DFT results

Within PBEsol, Al3 Cu3 Nb1 Ta1 (space group P4mm) (-3% biaxial strain in the (001) plane) is found to have a lowest q = 0 optical phonon frequency ν_opt (minus sign if imaginary) of 113.0 cm^-1.